DFT results

At the MACE-MPA-0 (machine-learned potential) level, NiZnAl₂ [P2₁/m] shows a K0 of 96 GPa. According to GFN1-xTB (tight binding), InGa₂Al₃As₃P₃ [P1] has a K0 of 64 GPa. According to PET-MAD-S 1.6 (machine-learned potential), NbMoGe₄ [Pmc2₁] has a K0 of 150 GPa. At the PBEsol level, In3Al3SbP2As3 [P31m] shows a K0 of 64 GPa.